crystal; system; theory; remark; result
hydroxylated hexagonal La2O3(0001) with a surface OH concentration of 10.0 × 10¹⁴ cm⁻²; "surface O atom (bonded to 2 H and 2 La; donating 2 H bonds to O; 0.2 Å above the adsorbate-free surface's top heavy atom) beside reacted SiH2I2 (split into H2ISi (on O) and I (on La)), areal coverage of 0.83 per square nanometer"; HSE06 ΔSCF on r2SCAN+rVV10 geometries; "its lab check passed, but had no case like this; one of several forms of this termination; the surface is metastable, as it has a lower form; the substrate's O line converged slowly; other products may be lower; a little less sure, as it converged slowly"; O 1s binding energy shift relative to the substrate peak 4.15 eV
all-amorphous ZrO2-on-Al2O3 stack; "O atom (bonded to 3 Zr at 2.02 to 2.65 Å; 5.3 Å from the defect's centre; 5.2 Å into the amorphous ZrO2 from the other interface) at an O vacancy (charge +2; 1.8 Å into the amorphous ZrO2 from the interface) in a stack"; HSE06 ΔSCF; "atoms' shifts narrowly missed their lab check; one small model of the interface; includes a wider rearrangement of the stack"; O 1s binding energy shift relative to the average inside the defect-free amorphous ZrO2 0.18 eV
overlayer of Al2O3 on (001)-oriented In0.5Ga0.5As terminated by cations; "O atom (bonded to 3 Al at 1.76 to 1.84 Å; 3.4 Å from the defect's centre; 2.3 Å into the amorphous Al2O3 from the interface) at a Ga dangling bond (backed by two As and one O) with added F (charge 0; 0.1 Å into the In0.5Ga0.5As from the interface) in a stack"; r2SCAN ΔSCF on HSE06 geometries; "atoms' shifts narrowly missed their lab check; one small model of the interface; the alloy is an ordered stand-in"; O 1s binding energy shift relative to the average inside the defect-free amorphous Al2O3 -0.29 eV
MgO; Ti_Mg–V_Mg pair, charge 0, atom: O with 1 Ti at 1.89 Å and 4 Mg at 2.05 to 2.25 Å, 1.9 Å from the defect; PBEsol ΔSCF on r2SCAN geometries; such values missed their lab check; E_B(O 1s) − E_B(O 1s, perfect crystal) 0.29 eV
4H-SiC(1-100) with an overlayer of SiO2; "O atom (bonded to 1 H at 0.96 Å and 1 Si at 1.64 Å with an angle of 114°; bonded to the added H; 1.7 Å into the amorphous SiO2 from the interface) at interstitial H (charge 0; spin moment 1 μB; 1.8 Å into the amorphous SiO2 from the interface) in a stack"; HSE06 ΔSCF; "atoms' shifts narrowly missed their lab check; one small model of the interface; the mean of any spin-split line; its carriers may lie in a trap of the stack's own; the H stays a proton, with its electrons on the stack's own atoms"; O 1s binding energy shift relative to the average inside the defect-free amorphous SiO2 -0.39 eV
amorphous In-Ga-Zn oxide (In:Ga:Zn = 1:1:4); "O atom (neighbours Zn at 1.97 Å (which has 4 O), Zn at 2.00 Å (4 O), Zn at 2.05 Å (4 O), Zn at 2.16 Å (3 O); 2.59 Å from the defect) at an O vacancy with one H 2.1 Å away (charge -1; as H on metal; the missing O was bonded to 1 Ga and 2 Zn; the metals nearest to the vacant site are Ga at 1.5 Å, Zn at 1.6 Å, Zn at 1.9 Å, Ga at 3.3 Å and Zn at 3.4 Å)"; LAK ΔSCF on r2SCAN geometries; "not checked against measurements; a learned potential made the glass; it may ionize in a larger cell; metals trap two of the electrons, and in HSE06 such forms are almost never as stable as charge +1; without the cell's charged background, about 0.2 eV higher per unit of positive charge"; ΔE_B(O 1s) with respect to the pristine-film O average -0.54 eV
amorphous In-Ga-Zn oxide (In:Ga:Zn = 5:1:6); "O atom (neighbours Ga at 2.00 Å (which has 5 O), Zn at 2.01 Å (4 O), In at 2.06 Å (4 O), Zn at 2.06 Å (4 O); 1.72 Å from the defect) at an O vacancy (charge +2; the missing O was bonded to 2 In and 2 Zn; nearest metals Zn at 2.2 Å, In at 2.2 Å, Zn at 2.6 Å, In at 2.6 Å and Ga at 3.3 Å)"; HSE06 ΔSCF on r2SCAN geometries; "not checked against measurements; a learned potential made the glass; without the cell's charged background, about 0.2 eV higher per unit of positive charge"; ΔE_B(O 1s) with respect to the pristine-film O average 1.28 eV
HfO2 on Si(001); "O atom (bonded to 1 Si at 1.64 Å and 1 Hf at 2.07 Å with an angle of 136°; 4.1 Å from the defect's centre; 0.9 Å into the amorphous HfO2 from the interface) at a Si dangling bond (backed by two Si and one O) with added OH (charge 0; 0.4 Å into the amorphous HfO2 from the interface) in a stack"; HSE06 ΔSCF; "atoms' shifts narrowly missed their lab check; one small model of the interface"; O 1s binding energy shift relative to the average inside the defect-free amorphous HfO2 0.38 eV
a-GaZnO (Ga:Zn = 1:5); "O atom (of a hydroxyl; neighbours Ga at 1.84 Å (which has 4 O), Zn at 2.03 Å (4 O); H at 0.987 Å; 0.99 Å from the defect) at interstitial H (charge +1; as a hydroxyl; nearest metals Zn at 2.3 Å, Zn at 2.4 Å, Zn at 2.4 Å, Ga at 2.6 Å and Zn at 3.1 Å)"; r2SCAN ΔSCF; "a learned potential made the glass; includes a lasting rearrangement of the glass; without the cell's charged background, about 0.2 eV higher per unit of positive charge"; ΔE_B(O 1s) with respect to the pristine-film O average 1.18 eV
amorphous Al2O3 on amorphous InGaZn4O7; "O atom (bonded to 3 Al at 1.80 to 1.90 Å; 1.9 Å from the defect's centre; 3.8 Å into the amorphous Al2O3 from the interface) at an O vacancy (charge +2; 5.1 Å into the amorphous Al2O3 from the interface) in a stack"; HSE06 ΔSCF; "atoms' shifts narrowly missed their lab check; one small model of the interface; includes a wider rearrangement of the stack"; O 1s binding energy shift relative to the average inside the defect-free amorphous Al2O3 2.07 eV
amorphous In-Ga-Zn oxide (In:Ga:Zn = 1:3:6); O atom (neighbours Zn at 1.96 Å (which has 4 O), Zn at 2.00 Å (4 O), Zn at 2.05 Å (4 O), Zn at 2.19 Å (4 O), In at 2.60 Å (6 O)), defect-free, quenched sample 5; HSE06 ΔSCF on r2SCAN geometries; "not checked against measurements; a learned potential made the glass"; ΔE_B(O 1s) with respect to the pristine-film O average 0.13 eV
amorphous mixed oxide of indium, gallium and zinc in the atomic proportions 10:1:1; "O atom (neighbours Ga at 1.88 Å (which has 4 O), In at 2.10 Å (6 O), In at 2.25 Å (5 O), Zn at 2.44 Å (5 O); 3.33 Å from the defect) at an O vacancy (charge +2; the missing O was bonded to 3 In and 1 Ga; nearest metals Ga at 2.0 Å, In at 2.3 Å, In at 2.4 Å, In at 2.9 Å and In at 3.5 Å)"; r2SCAN ΔSCF; "not checked against measurements; a learned potential made the glass; includes a lasting rearrangement of the glass; without the cell's charged background, about 0.2 eV higher per unit of positive charge"; ΔE_B(O 1s) with respect to the pristine-film O average 0.28 eV